BaCaO6Zr2 in P4/mmm, No. 123 was studied in HSE06@PBE, where its theoretical direct gap E_g,dir equals 5.459 eV.
LiCuClBr in P3m1 was studied in DFT-HSE06, where its theoretical band gap equals 3.20 eV.
Within SevenNet-l3i5 (machine-learned potential), AuCu3Sn4 in P2/m, No. 10 (+3% uniaxial deformation along [100]) is found to have an E_strain of 3.816 meV/atom and a tension-positive uniaxial stress of 1.926 GPa.
Within PBE+D3(BJ), HgTe in F-43m, No. 216 (+2.4% uniaxial deformation along [001]) is found to have a theoretical band gap of 0.00 eV. Experiment gives unstrained HgTe (F-43m) a band gap of 0.0 eV (300 K).